| Compound | Space group | System | experiment | Theory | Remark | ρab (phonon-limited, 300 K) [μΩ-cm] | Phonon contribution to the c-axis resistivity at 300 K [μΩ-cm] | λ | Electron MFP at 300 K [nm] |
|---|---|---|---|---|---|---|---|---|---|
| ZrCoGa5 | P4/mmm, no. 123 | - | - | r²SCAN | - | 13.39 | 35.85 | 0.373 | 8.980 |
| ZrCuSn | P-6m2 | - | - | r²SCAN | doubtful | 153.3 | 107.7 | 0.503 | 4.685 |
| CaZnSn | P63/mmc | on the lattice of BaZnSn | - | r²SCAN | doubtful | 306.8 | 657.3 | 0.941 | 3.246 |
| LuScIn | P4/nmm, no. 129 | - | - | r²SCAN | - | 86.89 | 172.3 | 0.633 | 2.713 |
| Ni2Cu3Al3 | P-62m | - | - | r²SCAN | - | 7.976 | 7.695 | 0.227 | 16.58 |
| NbTi2C2N | P3m1 | on the lattice of HfTi2C2N | - | GGA-PBEsol | - | 29.79 | 38.40 | 0.727 | 3.496 |
| Ta2Nb3C2N3 | P-6m2, no. 187 | in the unit cell of Ta2Mo3C2N3 | - | GGA-PBEsol | - | 16.74 | 108.0 | 0.344 | 6.644 |
| Lu4CNO2 | I4/mmm | - | - | r²SCAN | - | 17.69 | 17.79 | 0.309 | 11.90 |
| Y3PdAg2 | P-3m1, no. 164 | - | - | r²SCAN | - | 20.28 | 22.93 | 0.377 | 6.588 |
| ordered Hf0.5Zr0.5SnAs | P4mm, no. 99 | - | - | r²SCAN | - | 23.82 | 59.86 | 0.728 | 5.466 |
| SrPtCu | P-6m2, no. 187 | in the unit cell of SrPtZn | - | r²SCAN | - | 6.010 | 18.33 | 0.140 | 22.97 |
| RuNi3Si8 | Pm-3m, no. 221 | +2.4% (001) biaxial strain, out-of-plane dimension fixed | - | r²SCAN | - | 14.03 | 14.95 | 0.266 | 15.45 |
| HfTiCSb | P-6m2, no. 187 | - | - | r²SCAN | - | 24.73 | 47.72 | 0.608 | 4.471 |
| Mg3Sc | P63/mmc, no. 194 | - | - | GGA-PBEsol | - | 22.26 | 23.89 | 0.322 | 6.029 |
| fluorite-type cobalt disilicide | Fm-3m, no. 225 | +2% (111) biaxial strain, out-of-plane dimension fixed | unstrained CoSi2 (Fm-3m): resistivity = 17.25 μΩ cm, resistivity = 15 μΩ cm (single crystal, 298 K, high residual resistivity from defects) | r²SCAN | - | 10.49 | 10.40 | 0.423 | 9.731 |
| Zr3PdZn2 | P4mm, no. 99 | - | - | r²SCAN | - | 65.50 | 130.5 | 0.588 | 3.011 |